RbAu₃Br₄ (C2/m, No. 12) / r²SCAN+rVV10 / average volume per atom 30.0 Å^3/atom
Na₂FeBr₄ (Cmmm, No. 65) / r²SCAN+U / density 3.53 g/cm3 / signed distance to the hull of all other phases (positive above) 12 meV atom⁻¹
Na4Cu3MnO10(O2) (Cm) / r²SCAN / E_form -1.09 eV/atom
VMn₃Rh₄ (Im-3m, No. 229) / r²SCAN / density 9.38 g/cm3 / cohesive energy per atom 4.96 eV/atom / N(EF) 0.55 per eV per atom
Na2CaTi2O5 (C2/m) / r²SCAN / maximum local magnetic moment 0.77 μB / spontaneous magnetization 0.00 T / FM stabilisation energy against the most favourable competing order -3 meV per magnetic atom
GaHfSe₃ (P3m1, No. 156) / HSE06 / computed Eg^dir 2.01 eV
TiICl2 (P1) / r²SCAN+U / density 3.21 g/cm3 / signed distance to the hull of all other phases (positive above) 14 meV atom⁻¹
K₂NaN (Fm-3m, No. 225) / HSE06 / computed Eg^dir 0.53 eV